Crystal & Symmetry & Case & Method & Remark & Result \\
\hline
cubic Bi₃Rh₄Nb₄Sb & #215 & - & r²SCAN+rVV10 & - & N(E) within ~0.4 eV of E_F 0.749 states/eV per atom; spin polarization P close to the Fermi level 68.49 %; largest atomic spin magnetic moment 1.481 Bohr magnetons \\
Na2Mg2PAs & P4mm & - & PET-MAD-S 1.6 (machine-learned potential) & - & average volume per atom 22.0 Å³/atom \\
orthorhombic Ga₃Ni₆NbHf₂ & #71 & - & r2SCAN meta-GGA & doubtful: the cell and its end members may not have kept one structure & ΔE_mix vs. Fm3̄m NbNi₂Ga and Fm3̄m HfNi₂Ga -4.998 meV atom⁻¹ \\
rhombohedral Ga₂Zn₂Pt₂Al & #166 & lattice fixed to that of MgPt₂Zn₂Ga₂ & HSE06 hybrid DFT & - & calculated band gap E_g 0.00 eV \\